* rhombohedral Ba3Nb2O8(01-12) on tetragonal Sr3Ti2O7(001): r²SCAN+rVV10 work of separation 0.709 J m⁻², closest atomic contact across the interface 2.43 Å, dipole-induced potential shift at the interface 0.0129 eV
* I-42d CuInSe2(101) on I-42d CuAlSe2(101): r²SCAN+rVV10 work of separation 1.22 J m⁻², closest atomic contact across the interface 2.38 Å, dipole-induced potential shift at the interface -0.187 eV
* F-43m GaAs(110) on Immm CsS(011): r²SCAN+rVV10 work of separation 0.369 J m⁻², closest atomic contact across the interface 2.69 Å, dipole-induced potential shift at the interface 2.02 eV
* Pm-3m YbIn(110) on Fm-3m CoSi2(110): r²SCAN+rVV10 work of separation 2.98 J m⁻², closest atomic contact across the interface 2.74 Å, contact potential difference (CPD) -1.33 eV
* α-Al(111) on scheelite-type ZrGeO4(001): r²SCAN+rVV10 (remark: this method failed a lab check: work of separation) work of separation 1.03 J m⁻²
* bcc Mo(110) on tetragonal MgF2(100): r²SCAN+rVV10 (remark: this method failed a lab check: work of separation) work of separation 0.884 J m⁻²
* tetragonal Sn(110) on C40 TaGe2(0001): r²SCAN+rVV10 work of separation 1.83 J m⁻², closest atomic contact across the interface 2.66 Å, contact potential difference (CPD) -0.131 eV
* hexagonal LaCu2(10-10) on fcc Cu(111), lattice match 2: r²SCAN+rVV10 work of separation 2.93 J m⁻², closest atomic contact across the interface 2.34 Å, contact potential difference (CPD) -1.17 eV
* cubic VN(100) on cubic InP(100): r²SCAN+rVV10 (remark: this method failed a lab check: work of separation) work of separation 1.09 J m⁻²
* cubic LaZn(110) on cubic TaN(100): r²SCAN+rVV10 work of separation 2.12 J m⁻², closest atomic contact across the interface 2.23 Å, contact potential difference (CPD) 0.0873 eV
* cubic TaN(100) on anti-Ruddlesden–Popper Ca4Bi2O(001): r²SCAN+rVV10 (remark: this method failed a lab check: work of separation) work of separation 1.02 J m⁻²
* cubic LaTe(100) on rhombohedral CaCN2(11-20): r²SCAN+rVV10 (remark: this method failed a lab check: work of separation) work of separation 0.543 J m⁻²
* hexagonal NbN(10-11) on perovskite GdScO3(001): r²SCAN+rVV10 (remark: this method failed a lab check: work of separation) work of separation 2.52 J m⁻²
* pyrite-type PdSb2(100) on cubic TiC(100): r²SCAN+rVV10 work of separation 0.990 J m⁻², closest atomic contact across the interface 2.25 Å, contact potential difference (CPD) 0.0807 eV
* Fm-3m Li2O(111) on Pnma BaCO3(001): r²SCAN+rVV10 work of separation 0.530 J m⁻², closest atomic contact across the interface 1.95 Å, dipole-induced potential shift at the interface 0.888 eV
* C-type Dy2O3(110) on ferroelectric orthorhombic ZrO2(110): r²SCAN+rVV10 work of separation 3.25 J m⁻², closest atomic contact across the interface 2.09 Å, dipole-induced potential shift at the interface -1.10 eV
* orthorhombic Sb2S3(101) on cubic antiperovskite K3AuO(110): r²SCAN+rVV10 work of separation 0.330 J m⁻², closest atomic contact across the interface 3.13 Å, dipole-induced potential shift at the interface 2.75 eV
* zircon-type ZrSiO4(100) on zircon-type HfSiO4(100): r²SCAN+rVV10 work of separation 2.65 J m⁻², closest atomic contact across the interface 2.11 Å, dipole-induced potential shift at the interface -0.235 eV
* P63/mmc K3Bi(0001) on Fm-3m Cs2ZrCl6(111), fit 2: r²SCAN+rVV10 work of separation 0.271 J m⁻², closest atomic contact across the interface 3.01 Å, dipole-induced potential shift at the interface -0.790 eV
* cubic InAs(110) on cubic MnS(100): r²SCAN+rVV10 work of separation 0.411 J m⁻², closest atomic contact across the interface 2.80 Å, dipole-induced potential shift at the interface -0.143 eV
* hcp Tl(10-11) on cubic ZrN(100): r²SCAN+rVV10 work of separation 1.13 J m⁻², closest atomic contact across the interface 3.06 Å, contact potential difference (CPD) 1.52 eV
* interface between Au(111) and Na2O(111) (antifluorite type): r²SCAN+rVV10 (remark: this method failed a lab check: a work of adhesion's change between two substrates) work of separation 0.660 J m⁻², adhesion work (no more than twice the surface energy of the metal) 0.658 J m⁻², contact angle 118 deg
* cubic LaRh2(110) on α-W(110): r²SCAN+rVV10 work of separation 4.58 J m⁻², closest atomic contact across the interface 2.43 Å, contact potential difference (CPD) -1.10 eV
* Im-3m Mo(110) on C2/m BaBiO3(111): r²SCAN+rVV10 (remark: this method failed a lab check: work of separation) work of separation 3.47 J m⁻²
* hexagonal Ti(10-10) on orthorhombic CaB2O4(001), lattice match 2: r²SCAN+rVV10 (remark: this method failed a lab check: work of separation) work of separation 1.31 J m⁻²
* R-3m B6O(10-11) on Pnnm RuAs2(010): r²SCAN+rVV10 work of separation 2.75 J m⁻², closest atomic contact across the interface 1.87 Å, dipole-induced potential shift at the interface 0.947 eV
* tetragonal MgF2(100) on orthorhombic BaTiO3(100), lattice match 2: r²SCAN+rVV10 work of separation 0.652 J m⁻², closest atomic contact across the interface 1.97 Å, dipole-induced potential shift at the interface 0.656 eV
* Fm-3m SrS(100) on Fm-3m CaSe(100): r²SCAN+rVV10 work of separation 1.10 J m⁻², closest atomic contact across the interface 2.93 Å, dipole-induced potential shift at the interface -0.761 eV
* fcc Au(111) on cubic CdSe(111)A, lattice match 4: r²SCAN+rVV10 (remark: this method failed a lab check: work of separation) work of separation 1.03 J m⁻²
* monoclinic LuNbO4(110) on cubic BP(110): r²SCAN+rVV10 work of separation 0.967 J m⁻², closest atomic contact across the interface 1.49 Å, dipole-induced potential shift at the interface -1.37 eV
* I4/mcm Fe2B(101) on F-43m LiZnN(110): r²SCAN+rVV10 (remark: this method failed a lab check: work of separation) work of separation 2.66 J m⁻²
* fcc Ni(111) on bcc Mo(111): r²SCAN+rVV10 work of separation 4.71 J m⁻², closest atomic contact across the interface 2.53 Å, contact potential difference (CPD) 0.744 eV